First-principles data

We ran DFT (r2SCAN) on an O atom (bonded to 2 In and 1 Zn; 3.99 Å from the defect) at interstitial H (charge +1; as a hydroxyl; nearest metals In at 2.6 Å, In at 2.6 Å, Zn at 2.8 Å, Ga at 3.0 Å and Ga at 3.0 Å) in low-density amorphous InGaZnO₄ (5.53 g/cm³) (remark: such values missed their lab check; a learned potential made the glass) and found that its quadrupole coupling C_Q of ¹⁷O is 3.91 MHz and its field-gradient asymmetry η is 0.78.